When a freestanding 1.28-nm-diameter nanowire oriented along the [010] direction of NiSi (Pnma, no. 62) (36-atom Ni$_{18}$Si$_{18}$ repeat unit) is calculated with RPBE on rescaled r²SCAN geometries, the density of states at the Fermi level is 0.479 states/(eV atom).
We ran RPBE on rescaled r²SCAN geometries on a freestanding 0.81-nm-diameter nanowire oriented along the [100] direction of NbAs (I4$_1$md, no. 109) (10-atom Nb$_5$As$_5$ repeat unit) and found that its density of states at the Fermi level is 0.302 states/(eV atom).
When a freestanding 1.06-nm-diameter nanowire oriented along the [111] direction of Rh (Fm$\bar{3}$m, no. 225) (42-atom repeat unit) is calculated with PBEsol on rescaled r²SCAN geometries (remark: functionals differ widely on its moments), the density of states at the Fermi level is 1.77 states/(eV atom).
When a freestanding 0.41 nm (111) film of CoAl (Pm$\bar{3}$m, no. 221) (5 atomic layers, symmetric Al termination) is calculated with GGA-PBEsol, the density of states at the Fermi level is 1.89 states/(eV atom).